We ran B1WC on ordered Cd0.6Zn0.4Se0.2Te0.8 (No. 8) and found that its calculated bandgap energy is 1.35 eV.
We ran PBEsol on Bi2Cs2Pt (No. 63) and found that its calculated bandgap energy is 0.37 eV.
When GaIn2Sb3 (No. 44) is calculated with PBEsol, the calculated bandgap energy is 0.00 eV.
When ordered W0.25Mo0.75C(100) surface (No. 31) (slab thickness = 5.8 Å) is calculated with HSE06, the calculated bandgap energy is 0.00 eV.